Calculated properties

ordered Ti1.5Zr0.5N (space group Amm2), at a pressure of 15 GPa by r²SCAN → D(E) averaged from about 0.2 eV below to about 0.2 eV above E_F 0.427 states/eV per atom